Calculated properties

We ran r2SCAN on Fe2RhIr9 (P4/mmm) and found that its volume is 13.9 Å³ per atom.
When Ca2[B3O3(OH)6](OH)·3H2O (P-1) is calculated with r²SCAN+SOC, the r2SCAN gap with the coupling is 5.84 eV.
We ran r2SCAN on NpOS (P4/nmm) and found that its electrons per atom (filled shells, Np 6d) is 1.6, its band centre from the Fermi level (filled shells, Np 6d) is -4.21 eV, its electrons per atom (filled shells, Np 5f) is 3.8, its band centre from the Fermi level (filled shells, Np 5f) is -1.28 eV, its electrons per atom (filled shells, O 2p) is 4.6 and its band centre from the Fermi level (filled shells, O 2p) is -4.65 eV.
We ran r2SCAN on Sc3PdCu2Al3 (P-62m) and found that its colour CIELAB (L*) is 79, its colour CIELAB (a*) is -1, its colour CIELAB (b*) is 1 and its colour CIELAB (C*) is 2.
When SrNiGeN (P4/nmm) is calculated with r2SCAN, the interband ε2 (3 eV) is 5.7 and the interband ε2 (5 eV) is 5.8.
When CaZn2Al (Cmcm) is calculated with r2SCAN, the interband ε2 (3 eV) is 14 and the interband ε2 (5 eV) is 3.4.
When IrPTe (P213) is calculated with r2SCAN, the volume is 18.6 Å³ per atom.
When PdNF (P-1) is calculated with r²SCAN+rVV10, the electrons per atom (filled shells, Pd 4d) is 8.7, the band centre from the Fermi level (filled shells, Pd 4d) is -2.76 eV, the electrons per atom (filled shells, N 2p) is 2.8, the band centre from the Fermi level (filled shells, N 2p) is -7.94 eV, the electrons per atom (filled shells, F 2p) is 5.6 and the band centre from the Fermi level (filled shells, F 2p) is -5.00 eV.
We ran r2SCAN on PaRhSbH (P3m1) and found that its mean electron mass is 2.60 electron masses.
When NaMgAsO4 (I-4) is calculated with r²SCAN shifted to the HSE06 gap, the onset of direct absorption at 1 per μm is 6.41 eV, the theoretical onset above band gap is 0.57 eV, the onset of direct absorption at 10 per μm is 6.79 eV, the direct absorption at 589 nm is 0.00 per μm and the efficiency of an ideal solar cell 0.5 μm thick by direct absorption is 0.0 %.
When YSe3O9 (Cc) is calculated with r2SCAN, the magnetisation is 0.050 T.
We ran r2SCAN on Rh3Zn2Al (Cmmm) and found that its reflectance (450 nm) is 49 %, its reflectance (550 nm) is 48 %, its reflectance (633 nm) is 49 % and its reflectance (650 nm) is 49 %.